{"formula": "fcc Nb", "xc": "DFT-PBE", "remark": "doubtful: the cell is unstable against strain in DFT", "second-order elastic constant C11 [GPa]": -17.12, "second-order elastic constant C12 [GPa]": 259.6, "second-order elastic constant C44 [GPa]": -52.66}